Simulation summary

At the DFT-HSE06 level, Mg on Hf's site next to Sr on Hf's site in HfZrO4 (Pc) (an ordered alloy) shows a binding energy Eb for Mg_Hf²⁻ + Sr_Hf²⁻ ⇌ (Mg_Hf–Sr_Hf)⁴⁻ (positive = bound) of -0.46 eV.
According to DFT-r2SCAN, the B_Ga-C_Ga associate in wurtzite GaN (P63mc, hexagonal) has a binding energy Eb for B_Ga⁰ + C_Ga²⁺ ⇌ (B_Ga–C_Ga)²⁺ (positive = bound) of 0.98 eV and a binding energy Eb for B_Ga⁰ + C_Ga⁺ ⇌ (B_Ga–C_Ga)⁺ (positive = bound) of 0.62 eV.
According to DFT-HSE06, the Ga_Al-Li_Al associate in 2H-AlN has a binding energy Eb for Fermi energy at the valence band edge (positive = bound) of 0.00 eV, a binding energy Eb for Fermi energy at mid-gap (positive = bound) of -0.01 eV, a binding energy Eb for Fermi energy at the conduction band edge (positive = bound) of -0.01 eV and a binding energy Eb for neutral defects (positive = bound) of 0.02 eV.
At the DFT-r2SCAN level, S on O's site next to interstitial Li in monoclinic HfO2 (P21/c) (remark: S_O–Li_i(+5) may not be converged; a level of S_O–Li_i may be missing) shows a binding energy Eb for S_O⁴⁺ + Li_i⁺ ⇌ (S_O–Li_i)⁵⁺ (positive = bound) of -0.51 eV.
According to DFT-HSE06, the Al_Zr-F_i associate in monoclinic ZrO2 (P21/c, monoclinic) (remark: Al_Zr–F_i(0) can rearrange into a lower defect; Al_Zr–F_i can rearrange into a lower defect; the host may rearrange around F_i(0); F_i can rearrange into a lower defect) has a binding energy Eb for Al_Zr⁰ + F_i⁰ ⇌ (Al_Zr–F_i)⁰ (positive = bound) of 2.02 eV.
At the DFT-HSE06 level, Al on Ga's site next to interstitial Li in beta-Ga2O3 (C2/m) shows a binding energy Eb for Al_Ga⁰ + Li_i⁺ ⇌ (Al_Ga–Li_i)⁺ (positive = bound) of 0.00 eV.
At the PBE0 level, F on O's site next to a vacancy of O in alpha-quartz GeO2 (P3121) (remark: F_O–v_O(+3) may not be converged) shows a binding energy Eb for F_O⁺ + v_O²⁺ ⇌ (F_O–v_O)³⁺ (positive = bound) of -0.45 eV.
At the DFT-HSE06 level, the Ga_Si-Si_C associate in 4H-SiC (P63mc, hexagonal) (remark: Ga_Si–Si_C(+1) can rearrange into a lower defect; Ga_Si–Si_C can rearrange into a lower defect) shows a binding energy Eb for Ga_Si⁰ + Si_C⁺ ⇌ (Ga_Si–Si_C)⁺ (positive = bound) of 1.30 eV.
According to PBE0, the Si_N-O_i associate in beta-Si3N4 (remark: Si_N–O_i(+1) can rearrange into a lower defect; the host may rearrange around Si_N–O_i(+1); Si_N–O_i can rearrange into a lower defect) has a binding energy Eb for Si_N⁺ + O_i⁰ ⇌ (Si_N–O_i)⁺ (positive = bound) of 2.88 eV.
According to DFT-HSE06, the P_Si-v_O associate in alpha-quartz SiO2 (P3221, trigonal) (remark: P_Si–v_O(+3) may not be converged) has a binding energy Eb for Fermi energy at the valence band edge (positive = bound) of -2.20 eV.
At the DFT-HSE06 level, a vacancy of In next to a vacancy of P in zinc-blende InP (F-43m) (remark: v_In can rearrange into a lower defect) shows a binding energy Eb for Fermi energy at mid-gap (positive = bound) of 2.35 eV and a binding energy Eb for Fermi energy at the conduction band edge (positive = bound) of 1.50 eV.
At the DFT-HSE06 level, the Sn_Ga-v_Zn associate in InGaZnO4 (P2/m, monoclinic) (an ordered alloy) (remark: the host may rearrange around Sn_Ga–v_Zn(+2); a lower state of Sn_Ga–v_Zn(+2) may be missing; the host may rearrange around v_Zn(+1); a lower state of v_Zn(+1) may be missing) shows a binding energy Eb for Fermi energy at the valence band edge (positive = bound) of 0.27 eV.